Simulation summary

1. MoS$_4$W, isolated sheet: GGA-PBE electron affinity 4.15 eV
2. BiSbTe$_3$, isolated sheet: PBE+D3 electron affinity 3.69 eV